Simulation summary

S4Zr3 (space group No. 65); r2SCAN+rVV10; shear modulus: 53 GPa; Young's modulus: 136 GPa
hollandite titanium dioxide (space group No. 87); r2SCAN; shear modulus: 42 GPa; Young's modulus: 111 GPa; vs expt.: TiO2 (phase not stated): Young's modulus = 283 GPa (298 K, isotropic average from single-crystal elastic constants); TiO2 (rutile, P42/mnm): shear modulus = 112.4 GPa (298 K, isotropic average)
Ba3P2S7 (space group No. 173); r2SCAN+rVV10; shear modulus: 9 GPa; Young's modulus: 24 GPa
Ca2PPt8 (space group No. 38); r2SCAN; shear modulus: 61 GPa; Young's modulus: 164 GPa
CaCo2Pt10Sn3 (space group P4/mmm); r2SCAN; shear modulus: 68 GPa; Young's modulus: 181 GPa
AsCoHf (space group No. 62); r2SCAN; shear modulus: 101 GPa; Young's modulus: 258 GPa
AlCuF6 (space group No. 148); r2SCAN+rVV10; shear modulus: 61 GPa; Young's modulus: 139 GPa
N8Si5Sr2 (space group No. 31); r2SCAN; shear modulus: 97 GPa; Young's modulus: 245 GPa
HfZrSe4 (space group Pmc21); r2SCAN+rVV10; shear modulus: 21 GPa; Young's modulus: 51 GPa
PdHf2S4 (space group C2/m); r2SCAN; shear modulus: 28 GPa; Young's modulus: 75 GPa
Cs6Ge8K6O45Si4Ta6 (space group No. 5); r2SCAN; shear modulus: 25 GPa; Young's modulus: 65 GPa
Ca5Ge3Lu (space group No. 44); PBEsol; shear modulus: 26 GPa; Young's modulus: 64 GPa